First-principles data

Task: estimate the r²SCAN result for KSc12Hf6C8N7Cl6 (space group P31m).
Answer: formation energy -1.72 eV/atom

Task: estimate the r2SCAN+rVV10 result for sodium amidoborane (NaBNH5) (space group Pbca).
Answer: B_0 16 GPa

Task: estimate the r²SCAN result for LaGe3 (space group Cmcm).
Answer: ρ_calc 6.37 g/cm³, decomposition energy (negative if stable) 79 meV atom⁻¹, cohesive energy of the solid 4.39 eV/atom and density of states at the Fermi energy 0.33 per eV per atom

Task: estimate the r²SCAN result for ThCo3 (space group R-3m) (remark: the magnetic order is undecided).
Answer: maximum atomic magnetic moment μ_max 1.55 Bohr magnetons, saturation magnetic polarisation J_s 0.64 T, absolute spin polarisation at the Fermi level 34 % and energy gain of the FM state over the most stable alternative spin configuration 2 meV per magnetic atom

Task: estimate the RPBE result for HfNi4P4(102) surface (space group P4/mmm) (slab: large).
Answer: E_ads of COOH (RPBE) -0.77 eV, E_ads of HCOO (RPBE) -1.73 eV and DFT-RPBE adsorption energy of COOH relative to that of HCOO 0.96 eV

Task: estimate the r2SCAN+rVV10 result for the (130) surface of CsGaS2-mC16 (space group C2/c).
Answer: specific surface energy 0.27 J m⁻²

Q: What does optB88-vdW give for Ga2SbSe (space group P-3m1)?
A: The V/N is 28.0 Å³ per atom.

Q: What does r²SCAN give for K3Sc7Zr3S15 (space group Cm)?
A: The magnetic moment is 0.00 Bohr magnetons per atom.

Task: estimate the r²SCAN result for Rb14Si4Te3F24 (space group R3).
Answer: formation energy -2.98 eV/atom

Q: What does r²SCAN give for the (110) surface of Pb2CoTaO6 (space group Fm-3m) (no spin)?
A: The specific surface energy is 1.15 J m⁻².

Q: What does r²SCAN give for Ni9Ir2Zn (space group P-3m1)?
A: The shear elastic modulus is 100 GPa and the Young's modulus is 262 GPa.

Q: What does r²SCAN give for La4CuAu2As8 (space group P1)?
A: The shear elastic modulus is 37 GPa and the Young's modulus is 94 GPa.

Q: What does r²SCAN give for EuAg23MgAl7F48 (space group P1)?
A: The shear elastic modulus is 12 GPa and the Young's modulus is 33 GPa.

Q: What does r2SCAN+rVV10 give for NdRu2Si (space group Cmcm) (remark: 4f moments left out)?
A: The magnetic moment is 0.00 Bohr magnetons per atom.

Q: What does r2SCAN+rVV10 give for ZnInGa2As3Te (space group Pmn21)?
A: The V/N is 25.2 Å³ per atom.

Task: estimate the r²SCAN result for zinc arsenate (Zn3(AsO4)2) (space group R3).
Answer: magnetic moment 0.00 Bohr magnetons per atom

Task: estimate the r²SCAN result for K2Ta5N8 (space group P2/m).
Answer: ρ_calc 9.59 g/cm³, decomposition energy (negative if stable) 118 meV atom⁻¹, cohesive energy of the solid 6.41 eV/atom and density of states at the Fermi energy 0.25 per eV per atom

Task: estimate the r²SCAN result for V2Mn7Rh2Ir8 (space group Immm).
Answer: calculated band-gap energy 0.00 eV

Task: estimate the r²SCAN result for the (10-2) surface of Er4Mg3Si2 (space group P2/m).
Answer: specific surface energy 1.02 J m⁻²

Q: What does a fit to the RPA's screening (on r2SCAN's bands) give for Cs6Pb5InBr18 (space group P-1)?
A: The range-separation parameter is 1.10 Å⁻¹.

Q: What does r²SCAN give for B82 Ni2In?
A: The formation energy is -0.01 eV/atom.

Q: What does HSE06 give for Na2(BH4)Cl (space group I41/a)?
A: The calculated band-gap energy is 7.48 eV.

Q: What does r²SCAN give for Sc3Mo8N16 (space group P63/mmc)?
A: The V/N is 10.1 Å³ per atom.

Task: estimate the PBEsol, with HSE06's band energies result for ZnBeSe2 (space group Pmc21) (carriers: holes).
Answer: μ_h (best axis, full matrix elements) 190 cm²/(V s), weighted hole mobility μ(m*_DOS/m_e)^(3/2) 50 cm²/(V s), τ_m (holes) 36 fs, p-type Seebeck coefficient magnitude predicted by that model for 10¹⁸ carriers/cm³ 390 μV K⁻¹, relative contribution of acoustic modes to the resistivity of holes, to the nearest 5% 5 % and density of states effective mass m*_d of holes from HSE06 bands 0.60 m0

Task: estimate the r²SCAN result for Pt2CuAg (space group R-3m).
Answer: formation energy -0.13 eV/atom

Task: estimate the r2SCAN, for its lowest face result for Ti5CN3 (space group R3m).
Answer: surface energy γ 1.74 J m⁻² and work function 3.28 eV

Task: estimate the r²SCAN result for inverse spinel copper ferrite (space group Imma).
Answer: ΔG_OH* 0.36 eV, OER overpotential 0.83 V, ΔG(OH* → O*) 2.06 eV and absolute deviation of the OH* → O* reaction free energy from 1.6 eV 0.46 eV

Q: What does r²SCAN give for the (100) surface of WIr (space group Pnma)?
A: The workfunction is 4.75 eV.

Q: What does r²SCAN give for LuNiSn (space group Pnma)?
A: The V/N is 19.2 Å³ per atom.

Q: What does r²SCAN give for Ni12Ga4B (space group P4/mmm) (without spin polarization)?
A: The ρ_calc is 8.94 g/cm³, the cohesive energy of the solid is 4.59 eV/atom and the density of states at the Fermi energy is 0.699 per eV per atom.

Task: estimate the r2SCAN+rVV10 result for Na3VSe4 (space group I-42m).
Answer: V/N 30.0 Å³ per atom

Task: estimate the HSE06 result for MnCr6Hf4VO32 (space group Cm).
Answer: calculated band-gap energy 1.85 eV